When a Cl atom (bonded to Cl, and to Al of the surface) of intact adsorbed Cl2 on bare, unpassivated (101̄0) AlN (1.08 nm⁻² coverage) is calculated with r²SCAN+rVV10 (remark: at best metastable, as a reacted form is lower), the Cl–Cl bond length is 2.24 angstrom, the adsorbate–surface Cl–Al bond length is 2.24 angstrom and the Δz above the uppermost heavy atom of the adsorbate-free surface is 2.0 angstrom.